Calculated properties

Calculations on Ge₄Ni₃(001) (C2/m, #12) (d_slab = 4.7 Å) with DFT-r2SCAN yield a surface energy of 1.19 J/m².
Calculations on AlCoNb(010) (Pnma, #62) (d_slab = 5.8 Å) with PET-OMat-S (machine-learned potential) yield a surface energy of 2.02 J/m².
Calculations on ThCr2Si2-type As₂BaRu₂(101) (d_slab = 3.9 Å) with DFT-r2SCAN yield a surface energy of 1.30 J/m².
Calculations on Au₄ScV(110) (P4/mmm, #123) (d_slab = 9.7 Å) with DFT-PBEsol yield a surface energy of 1.29 J/m².
With DFT-r2SCAN, we obtain for Al₄PtRu(112̄0) (R3̄m, #166) (d_slab = 4.1 Å) a surface energy of 1.51 J/m².
Calculations on BHf₃Se₃(010) (P2₁/m, #11) (d_slab = 7.1 Å) with DFT-r2SCAN yield a surface energy of 1.52 J/m².
With DFT-r2SCAN, we obtain for CHf₂N(100) (P4/nmm, #129) (d_slab = 8.0 Å) a surface energy of 3.48 J/m².
With PET-OMat-S (machine-learned potential), we obtain for Cu₃SbTe₄(100) (I4̄2m, #121) (d_slab = 12.1 Å) a surface energy of 0.41 J/m².